First-principles data

Sr$_{2}$PI in P$\bar{3}$m1 was studied in DFT-PBEsol, where its Θ$_{D}$ (elastic) equals 196.6 K.

Ga$_{3}$AlP$_{3}$Sb in Amm2 was studied in MACE-MPA-0 (machine-learned potential), where its Θ$_{D}$ (elastic) equals 347.1 K.

Within DFT-PBEsol, CsBiS$_{2}$ in R3m is found to have a Θ$_{D}$ (elastic) of 205.0 K.

Within DFT-PBEsol, HfRh2Cu in P4/mmm is found to have a Θ$_{D}$ (elastic) of 371.0 K.